## Ag2SeI4 (#87), on the lattice of Ag2TeI4
EV93 results
direction-averaged optical dielectric constant: 5.905
directionally averaged long-wavelength refractive index: 2.430

## potassium rubidium silver oxide (KRbAg2O4) (#38)
r²SCAN results
direction-averaged optical dielectric constant: 3.860
directionally averaged long-wavelength refractive index: 1.965

## potassium sodium gold carbide (KNa2Au3C6) (#12)
EV93 results
direction-averaged optical dielectric constant: 4.209
directionally averaged long-wavelength refractive index: 2.052

## InAl3AsSb3 (Cm)
r²SCAN+D3(BJ) results
remark: doubtful
direction-averaged optical dielectric constant: 10.72
directionally averaged long-wavelength refractive index: 3.275

## potassium gold selenide (KAuSe) (#62)
GGA-PBEsol results
direction-averaged optical dielectric constant: 4.693
directionally averaged long-wavelength refractive index: 2.166

## YInCO (#186)
GGA-PBEsol results
remark: doubtful
direction-averaged optical dielectric constant: 8.312
directionally averaged long-wavelength refractive index: 2.883

## gallium aluminum antimonide (GaAlSb2) (#122)
GGA-PBEsol results
remark: doubtful
direction-averaged optical dielectric constant: 15.29
directionally averaged long-wavelength refractive index: 3.910

## trirutile ZnTa2O6
AM05 results
direction-averaged optical dielectric constant: 5.660
directionally averaged long-wavelength refractive index: 2.379
ne − no: 0.083

## CdSbO2Cl (#11)
PBEsol+D3(BJ) results
direction-averaged optical dielectric constant: 4.702
directionally averaged long-wavelength refractive index: 2.168

## magnesium zinc telluride (Mg3Zn2Te5) (#119)
GGA-PBEsol results
direction-averaged optical dielectric constant: 6.867
directionally averaged long-wavelength refractive index: 2.620

## Zr2N2O (#139)
GGA-PBEsol results
remark: doubtful: it relaxed to a cell whose proportions differ from the given one's by over 8%
direction-averaged optical dielectric constant: 5.899
directionally averaged long-wavelength refractive index: 2.429
ne − no: -0.450

## cesium strontium indium iodide (CsSrInI6) (#149)
r²SCAN results
direction-averaged optical dielectric constant: 3.142
directionally averaged long-wavelength refractive index: 1.773

## cesium cadmium thallium fluoride (CsCdTlF4) (#107), on the lattice of CsMgTlF4
AK13 results
direction-averaged optical dielectric constant: 2.644
directionally averaged long-wavelength refractive index: 1.626
ne − no: -0.017

## TiPtO4 (I41md)
GGA-PBEsol results
remark: doubtful
direction-averaged optical dielectric constant: 9.696
mean phonon thermal conductivity κph at a temperature of 300 K: 11.52 W m⁻¹ K⁻¹
phonon thermal conductivity κph in the plane normal to c at 300 K: 11.12 W m⁻¹ K⁻¹
κL,c(300 K): 12.32 W m⁻¹ K⁻¹
average lattice thermal conductivity of the isotopically pure crystal at 300 K: 11.56 W m⁻¹ K⁻¹
directionally averaged long-wavelength refractive index: 3.114

## barium lanthanum yttrium oxide (Ba3LaY3O9) (#146)
r²SCAN results
direction-averaged optical dielectric constant: 3.912
directionally averaged long-wavelength refractive index: 1.978
ne − no: 0.016

## CsKBe2Br6 (Cm)
GGA-PBEsol results
direction-averaged optical dielectric constant: 2.980
directionally averaged long-wavelength refractive index: 1.726